| compound | space group | case | theory | remark | result |
|---|---|---|---|---|---|
| CoFeO$_{6}$Sr$_{2}$ | Fm$\bar{3}$m, cubic | - | LDA | - | a 7.474 angstrom; ρ$_{calc}$ 6.141 g/cm^3; average nearest-neighbor distance 2.020 angstrom |
| Ag3Ga3Sn2 | Pmm2 | - | GGA-PBE | doubtful | electronic density of states near the Fermi level (within about 0.2 eV) 0.395 states/eV per atom |
| HfLi₄CO₆ | C2, #5 | - | r²SCAN+rVV10 | doubtful | directional harmonic mean hole mass ⟨1/m$_{h}$*⟩⁻¹ 2.350 m₀ |
| SnCdSSe | - | sheet | LDA | - | VBM depth below vacuum 4.34 eV |
| Cl$_{6}$K$_{2}$W | Fm$\bar{3}$m, cubic | - | GGA-PBEsol | - | Poisson's ratio (Hill) 0.290; longitudinal sound velocity v$_{l}$ (polycrystalline) 2.815 km/s; aggregate shear-wave velocity V$_{S}$ 1.531 km/s; Θ$_{D}$ (elastic) 173.3 K |
| CN$_{2}$NbTa$_{2}$ | Cm, monoclinic | Cm order with 67% unlike pairs | PET-OMat-S (machine-learned potential) | - | cell volume per atom 11.8 Å^3/atom |
| Co$_{4}$NiRu$_{5}$ | P4/mmm, tetragonal | - | GGA-PBEsol | doubtful | magnetic moment per atom 0.62 μB/atom |
| ScSbSe2Te | R3m | - | PBE+D3(BJ) | - | cell volume per atom 26.3 Å^3/atom |